| crystal | system | method | remark | result |
|---|---|---|---|---|
| layered h-Al$_{0.67}$Sc$_{0.33}$N (constrained flat) doped with 4.17 cat.% Ca and with O on 4.17% of the anion sites | stress-free, Al$_{30}$Sc$_{16}$Ca$_{2}$N$_{46}$O$_{2}$ SQS supercell, one configuration | PBEsol | not checked against measurements | energy relative to the wurtzite-type (B4) structure 54.4 meV per formula unit |
| gas-phase reaction GaMe2(NMe2) → GaHMe2 + MeN=CH2 | - | ωB97M(2)//PBE0-D3(BJ) | not checked against measurements | reaction enthalpy change, ΔH$_{rxn}$ (298 K) 147.1 kJ/mol |